Calculations on LaYGe4 (space group P6/mmm) (1 + 1 superlattice) with PET-OMat-S (machine-learned potential) yield a volume of 23 Å³ per atom.
With PBEsol, we obtain for Ag2La (space group P6/mmm, No. 191) a volume of 23 Å³ per atom.
With PBE, we obtain for zinc-blende GaSb (space group F-43m, No. 216) a volume of 30 Å³ per atom.
With MACE-MPA-0 (machine-learned potential), we obtain for Sc2ZrAs2Se2 (space group Pmmm) a volume of 23 Å³ per atom.